{"formula": "MgCuAgSiS4", "sg": "I-4", "xc": "DFT (PBEsol)", "average electron effective mass [m0]": 0.22}
{"formula": "PtTiZrHfS8", "sg": "P2/m", "xc": "r2SCAN+rVV10", "average electron effective mass [m0]": 0.62}